Calculated properties

Formula, Symmetry, System, Functional, Remark, Result
amorphous In-Ga-Zn oxide (In:Ga:Zn = 3:2:1), -, "In atom (bonded to 4 O; to 6 O without the defect; 3.55 Å from the defect) at an O vacancy (charge +2; the missing O was bonded to 1 In and 2 Ga; nearest metals Ga at 1.9 Å, Ga at 2.1 Å, In at 2.1 Å, In at 3.3 Å and Ga at 3.5 Å)", HSE06 on r²SCAN geometries, "such values missed their lab check, which had only other elements; a learned potential made the glass; includes a lasting rearrangement of the glass; the sign means little, as η is near 1", ¹¹⁵In quadrupolar coupling constant C_Q -369 MHz
amorphous HfO2 between Ti3AlC(001) electrodes, -, "Ti atom (bonded to 1 O at 2.08 Å, 1 C at 2.10 Å and 4 Al at 2.73 to 3.08 Å; bonded to the added O; 1.8 Å into the electrode from the electrode's outer plane) at O on C's site (2.0 Å into the electrode from the electrode's outer plane) in a stack", LAK ΔSCF on r²SCAN geometries, atoms' shifts narrowly missed their lab check; one small model of the interface; the stack's own moments are left out, "Ti 2p3/2 CEBE (zero at E_F, scale calibrated to one measured line) 454.28 eV; Ti 2p core-level shift relative to the mean binding energy inside the defect-free electrode 0.11 eV"
3C-SiC, F-43m, "Mg on C's site, charge +1, 1 unpaired electron, Mg relaxed off the site, like an interstitial beside a vacancy, no free-carrier scattering, 1e20 defects/cm³", HSE06 (partly with r²SCAN force constants) + T-matrix and Boltzmann transport, "the same calculation in r2SCAN missed its lab check on dopants that give free carriers; leaves out scattering by the defect's spin or reorientation; may not be converged in the phonon mesh; rough, as its electronic state depends on the k-points", "κ_L (300 K, defect mass perturbation only) 481 W/mK"
hexagonal GaN, -, "Pt interstitial defect, charge +1, spin 1/2, about C1 symmetry, nucleus: Pt with 3 N at 1.95 to 2.45 Å and 5 Ga at 2.23 to 2.67 Å, part of the defect and with the most spin", PBEsol on HSE06 geometries, "transition-metal guests' couplings missed their lab check; the orbital term is left out, and may be large", b(¹⁹⁵Pt) (A_∥ = a_iso + 2b) -162 MHz